DFT results

## Ga2In2PAs3 (R3m), Ge(As) defect (next to 1 Ga and 3 In), dopant: Ge, 16.7%
LDA results
remark: doubtful
total spin moment per cell: 0.000 μB
highest spin moment of any atom: 0.000 μB

## WMoS4 (P-6m2), neutral Mo interstitial, 24-atom cell
rVV10 results
remark: doubtful: the moment doesn't fit the electron count, so bands are partly filled on this k-mesh
total spin moment per cell: 0.585 μB
highest spin moment of any atom: 0.228 μB

## Cr2F5 (C2/c), Vac(Cr) (q = 0) defect (4-fold site), 28-atom host supercell
PBEsol results
total spin moment per cell: 22 μB
highest spin moment of any atom: 2.883 μB

## AlGa4InN6 (Cm), Vac(Ga) (q = 0) defect (site 2 of 4), 36-atom host supercell
LDA results
remark: doubtful: the moment doesn't fit the electron count, so bands are partly filled on this k-mesh
total spin moment per cell: 2.699 μB
highest spin moment of any atom: 0.405 μB